{"compound": "Ru(0001) (clean surface)", "system": "bis(ethylcyclopentadienyl)ruthenium adsorbed on a full inhibitor layer of ethanethiol (bound by EtSH → C2H5S* + ½ H2; 6.3 per nm²), 1.57 nm² supercell", "method": "r2SCAN+rVV10", "remark": "not checked against measurements", "molecular adsorption energy (negative if bound) [eV]": -0.71}
{"compound": "amorphous In-Ga-Zn oxide (In:Ga:Zn = 5:1:6)", "system": "Zn atom (bonded to 5 O; 3.18 Å from the defect) at interstitial H (charge -1; as H on metal; nearest metals In at 1.9 Å, Zn at 1.9 Å, Zn at 2.4 Å, In at 2.5 Å and Ga at 3.2 Å)", "method": "r²SCAN", "remark": "such values missed their lab check; a learned potential made the glass; usually not the lowest form at this charge", "quadrupole coupling C_Q of ⁶⁷Zn [MHz]": -19.2, "field-gradient asymmetry η": 0.58}
{"compound": "low-density amorphous InGaZnO4 (4.75 g/cm³)", "system": "O atom (bonded to 2 In and 1 Ga; 3.34 Å from the defect) at interstitial H (charge -1; as a hydroxyl; nearest metals Ga at 2.4 Å, Zn at 2.6 Å, In at 2.6 Å, Ga at 3.0 Å and Ga at 3.1 Å)", "method": "LAK on r2SCAN geometries", "remark": "such values missed their lab check; a learned potential made the glass; metals trap two of the electrons, and in HSE06 such forms are almost never as stable as charge +1; includes a lasting rearrangement of the glass", "quadrupole coupling C_Q of ¹⁷O [MHz]": 5.36}
{"compound": "MnP-type palladium monosilicide", "space_group": "Pnma, No. 62", "system": "r2SCAN-relaxed structure, b < a < c", "method": "r2SCAN + spin-orbit coupling", "mean Fermi velocity [×10⁵ m/s]": 8.33}
{"compound": "the aqueous cleavage of the Si-N bond of SiH(NH2)2-NHSiH3 (a cluster model of hydrogen-rich nitride or polysilazane) by HF with H3O⁺", "system": "3 further explicit waters, etchant at 1 mol/L, its parts already together, associative path", "method": "LC-ωPBE-D3(BJ)/SMD//B3LYP-D4", "remark": "this method missed its lab check; probably overstates the barrier, as another protonated group would leave first; ωB97M-V's Si-N barriers are far below those from measured etch rates", "Gibbs energy barrier at 25 °C (largest rise from the reactants or any minimum reached first) [kJ/mol]": 26.1, "log10 of the Eyring rate per bond in s⁻¹ (25 °C, 1 mol/L of preassociated etchant)": 8.2}
{"compound": "Ag", "space_group": "Fm-3m", "system": "in shear on (111) along [11-2], other stresses relaxed", "method": "r²SCAN", "strain energy (at 1.4% shear strain) [meV/atom]": 0.2, "strain energy (at 3.5% shear strain) [meV/atom]": 1.1, "strain energy (at 7% shear strain) [meV/atom]": 4.0, "strain energy (at 10.5% shear strain) [meV/atom]": 8.3, "strain energy (at 12.2% shear strain) [meV/atom]": 10.7, "strain energy (at 14% shear strain) [meV/atom]": 13.1}
{"compound": "zinc-blende indium(III) phosphide", "space_group": "F-43m, No. 216", "system": "P-site N, neutral defects at 1e20 cm⁻³", "method": "HSE06 (partly with r2SCAN force constants) + T-matrix and Boltzmann transport", "remark": "the same calculation in r2SCAN missed its lab check", "mean phonon-defect scattering rate from the force-constant change alone (0.5 THz) [ns⁻¹]": 0.0049, "mean phonon-defect scattering rate from the force-constant change alone (1 THz) [ns⁻¹]": 0.17, "mean phonon-defect scattering rate from the force-constant change alone (1.5 THz) [ns⁻¹]": 2.5, "mean phonon-defect scattering rate from the force-constant change alone (2 THz) [ns⁻¹]": 21, "mean phonon-defect scattering rate from the force-constant change alone (3 THz) [ns⁻¹]": 90}
{"compound": "aqueous cleavage of the In-O bond of [In(OH)3-OSi(OH)3]⁻ (a cluster model of a silicate of In) by H2O2 (keeping its O-O bond)", "system": "3 additional explicit waters, etchant concentration 1 mol L⁻¹, via initial coordination of the entering ligand to the metal, not the lowest route located", "method": "r2SCAN-D4/SMD//B3LYP-D4", "remark": "this method missed its lab check; the metal has fewer neighbors than in many solids, so may react far more easily than its film; the metal may hold too few waters; ωB97M-V's barriers on metals are below measured ones; forms with a further bridge, which can be much lower, were left out", "Gibbs energy barrier at 25 °C (largest rise from the reactants or any minimum reached first) [kJ/mol]": 30.5}